PBE0-D3(BJ)//ωB97X-D3(BJ) predicts that the appearance of O⁺ from gaseous TeOF4 under electron impact (co-products: TeF4 + 2 e⁻) (remark: not checked against measurements) has a thermochemical threshold energy at 0 K of 15.48 eV.

B2GP-PLYP-D3(BJ)//ωB97X-D3(BJ) predicts that the gas-phase dissociative electron attachment e⁻ + YCl2(OMe) → YCl2⁻ + OCH3 (remark: not checked against measurements) has a thermochemical threshold energy at 0 K of 3.52 eV.

B2GP-PLYP-D3(BJ)//ωB97X-D3(BJ) predicts that the gas-phase electron-impact dissociative ionization e + FeCl(CO) → Fe(CO)⁺ + Cl + 2e (remark: not checked against measurements; spin-contaminated) has a thermochemical threshold energy at 0 K of 11.00 eV.

ωB97M-V//ωB97X-D3(BJ) gives the gas-phase dissociative electron attachment e⁻ + ZrCp → Zr⁻ + Cp (remark: not checked against measurements; a ground state's spin is unsure; an atom's spin-orbit lowering may be too small) a thermochemical threshold energy at 0 K of 3.69 eV.

PBE0-D3(BJ)//ωB97X-D3(BJ) predicts that the gas-phase ion-pair formation e⁻ + Mn(allyl) → Mn⁺ + allyl⁻ + e⁻ (remark: not checked against measurements) has a thermochemical threshold energy at 0 K of 8.00 eV.

PBE0-D3(BJ)//ωB97X-D3(BJ) gives the gas-phase electron-impact dissociative ionization e + BCl2Br → BClBr⁺ + Cl + 2e (remark: not checked against measurements) a thermochemical threshold energy at 0 K of 12.31 eV.

PBE0-D3(BJ)//ωB97X-D3(BJ) gives the gas-phase dissociative ionization e⁻ + MnCp2 → MnCp⁺ + Cp + 2 e⁻ (remark: not checked against measurements; a ground state's spin is unsure) a thermochemical threshold energy at 0 K of 9.22 eV.

B2GP-PLYP-D3(BJ)//ωB97X-D3(BJ) gives the gas-phase ion-pair formation e⁻ + GeH2(OMe) → GeH2⁻ + OCH3⁺ (rearranged) + e⁻ (remark: not checked against measurements) a thermochemical threshold energy at 0 K of 8.85 eV.

CCSD(T)//ωB97X-D3(BJ) predicts that the SH⁺ + B + 2e⁻ fragmentation channel of gas-phase B(SH) under electron ionization (remark: not checked against measurements) has a thermochemical threshold energy at 0 K of 14.41 eV.

PBE0-D3(BJ)//ωB97X-D3(BJ) gives the gas-phase dissociative ionization e⁻ + Ga(NHMe) → Ga⁺ + NHMe + 2 e⁻ (remark: not checked against measurements) a thermochemical threshold energy at 0 K of 9.27 eV.

PBE0-D3(BJ)//ωB97X-D3(BJ) gives the gas-phase ion-pair formation e⁻ + SiMe2(NHMe) → SiMe2⁻ + NHMe⁺ (rearranged) + e⁻ (remark: not checked against measurements) a thermochemical threshold energy at 0 K of 8.78 eV.

r2SCAN-D4//ωB97X-D3(BJ) gives the gas-phase dissociative ionization e⁻ + TaCl5(C2H4) → TaCl5 + C2H4⁺ + 2 e⁻ (remark: not checked against measurements) a thermochemical threshold energy at 0 K of 10.43 eV.